With DFT (r2SCAN), we obtain for BaLu2S4 in Pnma a G-modulus of 39 GPa and a Young's modulus E of 98 GPa.